Calculated properties

We ran HSE06 on orthorhombic La$_{2}$SiO$_{4}$Te [Pbcm, #57] and found that its computed E$_{g}$ is 3.13 eV. We ran G0W0 with spin-orbit coupling on rhombohedral SrSnF$_{6}$ [R-3, #148] and found that its computed E$_{g}$ is 9.89 eV. When Sn3O4 [Pca21] is calculated with HSE06, the computed E$_{g}$ is 1.61 eV. When Sn3O4 (phase not stated) is measured, the optical gap is 2.73 eV (microwave-hydrothermal flower-like microspheres). We ran HSE06 on BaSrSi2N4 [Cmc21] and found that its computed E$_{g}$ is 4.08 eV. When Cs2Th2Se5 [Cmc21] is calculated with HSE06, the computed E$_{g}$ is 2.88 eV. We ran r²SCAN on rhombohedral Pr$_{2}$Ni$_{15}$ [R-3m, #166] (remark: 4f levels left out) and found that its computed E$_{g}$ is 0.00 eV. When CsNi2Te3 [R-3m] is calculated with HSE06, the computed E$_{g}$ is 0.50 eV. We ran HSE06 on hexagonal K$_{2}$PbSi$_{3}$O$_{9}$ [P6$_{3}$/m, #176] and found that its computed E$_{g}$ is 4.27 eV. We ran an optimally tuned hybrid with spin-orbit coupling on delafossite CuAlO$_{2}$ [R-3m, #166] and found that its computed E$_{g}$ is 4.03 eV. We ran r²SCAN on hexagonal WSi$_{2}$ [P6$_{4}$22, #181] (no spin) and found that its computed E$_{g}$ is 0.12 eV. As measured, WSi2 (hexagonal, P6222) has a band gap of 0.4 eV (film, thermal gap from intrinsic region above 800 K, metastable phase, sheet resistivity vs temperature). We ran r²SCAN+U on Ba2CdCrO6 [Fm-3m] and found that its computed E$_{g}$ is 0.92 eV. When monoclinic Ca$_{7}$Mn$_{16}$BeAs$_{16}$ [Pm, #6] is calculated with HSE06, the computed E$_{g}$ is 1.52 eV. When Ca4Cd5O8(OH)F [P-3m1] is calculated with HSE06+D3, the computed E$_{g}$ is 2.58 eV. When tetragonal ZrNbGe [P4/nmm, #129] is calculated with HSE06, the computed E$_{g}$ is 0.00 eV. When tetragonal HgZnSe$_{2}$ [I-42d, #122] is calculated with DD-r²SCANH with spin-orbit coupling, the computed E$_{g}$ is 0.97 eV. We ran r²SCAN on KSbO3-type KBiO$_{3}$ and found that its computed E$_{g}$ is 1.17 eV. Experiment gives KBiO3 (phase not stated) a band gap of 2.04 eV. When tetragonal Zn$_{5}$Sn$_{2}$Si$_{3}$N$_{10}$ [I-4, #82] is calculated with r²SCAN+rVV10, the computed E$_{g}$ is 2.12 eV. We ran r²SCAN+rVV10 on Hg2Cd2Te3Se [Pmm2] and found that its computed E$_{g}$ is 0.17 eV. We ran HSE06 on trigonal SrB$_{2}$O$_{3}$F$_{2}$ [P31m, #157] and found that its computed E$_{g}$ is 9.16 eV. When K7SmIrTa7O24 [P1] is calculated with r²SCANh (remark: 4f levels left out), the computed E$_{g}$ is 2.01 eV. When orthorhombic La$_{2}$N$_{3}$H$_{3}$ [Pnma, #62] is calculated with r²SCAN, the computed E$_{g}$ is 1.86 eV. We ran r²SCAN+rVV10 on tetragonal Sr$_{2}$Sb [I4/mmm, #139] and found that its computed E$_{g}$ is 0.00 eV. We ran HSE06 on Li3MgBeAl7Sb4Te8 [P1] and found that its computed E$_{g}$ is 2.03 eV. We ran HSE06 on tetragonal BeGa$_{2}$SiAs$_{4}$ [I-4, #82] and found that its computed E$_{g}$ is 1.69 eV.